Simulation summary

VWAsP (Pmn21), (010) surface, 5.7 Å film by HSE06 (remark: doubtful: it includes the strain energy of another functional's geometry) => surface energy 2.3 J/m²